[r²SCAN ΔSCF on r²SCAN+rVV10 geometries] Ge(100)-p(2×2) (clean, buckled dimers), surface Ge atom (bonded to 3 Ge, and to Cl of the adsorbate; 0.6 Å below the adsorbate-free surface's top heavy atom) beside intact adsorbed TiCl4, adsorbed at a surface density of 0.78 × 10¹⁴ per cm² (remark: its lab check passed, but had no case like this; a 3p hole stands in for the 3d one): BE(Ge 3d5/2) relative to E_vac of the surface prior to adsorption (single-line experimental calibration) = 34.24 eV, Ge 3d5/2 core-level shift with respect to the substrate line = 0.44 eV, initial-state Ge 3d5/2 chemical shift referenced to the substrate signal = 0.32 eV, core-hole screening contribution to the Ge 3d5/2 BE shift relative to the substrate signal = 0.12 eV